With DFT-LDA, we obtain for CdY2Se4 [Fd-3m, No. 227] (under 0.5 GPa pressure) a hole mass (harmonic mean over directions) of 0.288 m_e. With DFT (PBEsol), we obtain for InCsCl2 [Cmcm, No. 63] a hole mass (harmonic mean over directions) of 0.578 m_e. Calculations on AlGaS3 [R-3, No. 148] with DFT (PBE) yield a hole mass (harmonic mean over directions) of 0.639 m_e. With DFT-LDA, we obtain for AuP2SbSe6 [C2, No. 5] (constrained to the AgP2SbSe6 lattice) a hole mass (harmonic mean over directions) of 0.566 m_e.